DFT results

Au4 Tm1 (I4/m, tetragonal) / r2SCAN / avg. Im ε_inter for λ from 800 to 2500 nm 23
Ge2 Pb1 S6 Tl2 (C2/c, monoclinic) / r2SCAN+rVV10 / electric field gradient Vzz at Tl -5.78 ×10²¹ V/m² / EFG asymmetry parameter η at the Tl site 0.74 / electric field gradient Vzz at Pb 13.3 ×10²¹ V/m² / EFG asymmetry parameter η at the Pb site 0.02 / electric field gradient Vzz at Ge 6.20 ×10²¹ V/m² / EFG asymmetry parameter η at the Ge site 0.81
KYP4O12 (C2/c) / r2SCAN / pressure coefficient of the band gap dE_g/dP 129 meV/GPa / calculated bandgap volume deformation potential αV -4.73 eV / calculated direct-gap volume deformation potential aV -4.54 eV / hydrostatic bulk modulus 36.8 GPa
Al6 Cu1 La2 Si4 (R-3m, rhombohedral) / r2SCAN / elastic constant C11 161 GPa / elastic constant C12 43.1 GPa / elastic constant C13 49.3 GPa / elastic constant C33 156 GPa / elastic constant C44 52.6 GPa / elastic constant C14 14.2 GPa
C14H19NO (C2, monoclinic) / r2SCAN+rVV10 / absolute value of the nuclear quadrupole coupling constant of nitrogen 3.27 MHz / highest pure quadrupole resonance frequency of nitrogen 2.76 MHz
Hf4 N8 Zr3 (C2/m, monoclinic) / r2SCAN / optical reflectivity R at 450 nm 13 % / optical reflectivity R at 550 nm 42 % / optical reflectivity R at 633 nm 63 % / optical reflectivity R at 650 nm 63 %
O8 Ru2 Tl1 (C2/m, monoclinic) / r2SCAN / number of 2p electrons per oxygen atom in filled states 4.5 / oxygen 2p band centre (filled states only, Fermi level at zero) -4.41 eV
Co1 Nb1 Pt1 Rh1 (Pmmm, orthorhombic) / r2SCAN / DOS(EF) (with SOC) 0.31 per eV per atom / cohesive energy with SOC 5.84 eV atom⁻¹
Cr1 O6 Ti1 W1 (P42nm, tetragonal) / r2SCAN+U shifted to the HSE06 gap / RI (long-wavelength limit) 2.64 / electronic part of the relative permittivity (εel) 6.95 / RI at 589 nm 3.03 / double refraction at long wavelengths 0.119 / optical anisotropy Δn (589 nm) 0.318 / threshold energy for direct absorption of 1 per micrometer 1.58 eV
Co4PtGa5 (P4/mmm) / r2SCAN / number of 4p electrons per gallium atom in filled states 2.3 / gallium 4p band centre (filled states only, Fermi level at zero) -4.81 eV
Hf1 Ni1 Pd1 Pt1 (Pmmm, orthorhombic) / r2SCAN / mean Hf Bader volume 11.9 Å³ / mean Ni Bader volume 12.4 Å³ / mean Pd Bader volume 16.2 Å³ / mean Pt Bader volume 19.2 Å³
Ba1 O9 Te1 W2 (P21, monoclinic) / r2SCAN / number of 5p electrons per barium atom in filled states 5.9 / VBM-referenced center of mass of the occupied Ba 5p partial DOS -10.15 eV / number of 5d electrons per tungsten atom in filled states 3.1 / VBM-referenced center of mass of the occupied W 5d partial DOS -3.92 eV / number of 5s electrons per tellurium atom in filled states 1.4 / VBM-referenced center of mass of the occupied Te 5s partial DOS -7.77 eV
CaTiIr (P4/nmm) / r2SCAN / imaginary part of the dielectric constant due to interband transitions at 0.5 eV 25 / imaginary part of the dielectric constant due to interband transitions at 0.75 eV 15 / imaginary part of the dielectric constant due to interband transitions at 1 eV 15 / imaginary part of the dielectric constant due to interband transitions at 1.25 eV 24 / imaginary part of the dielectric constant due to interband transitions at 1.5 eV 24 / imaginary part of the dielectric constant due to interband transitions at 2 eV 12
VO2 (P21/c) / HSE06 / calculated E_gap 1.89 eV [observed: VO2 (phase not stated): band gap = 0.61 eV (semiconducting phase, from analysis of transport data, electrical measurements)]
C1 Ge1 V3 (Cmcm, orthorhombic) / r2SCAN / (ρλ)_max (worst transport axis) 24.6 ×10⁻¹⁶ Ω m²
Ba4PtAs (I4/mcm) / r2SCAN / mean Ba Bader volume 34.2 Å³ / mean Pt Bader volume 54.2 Å³ / mean As Bader volume 47.5 Å³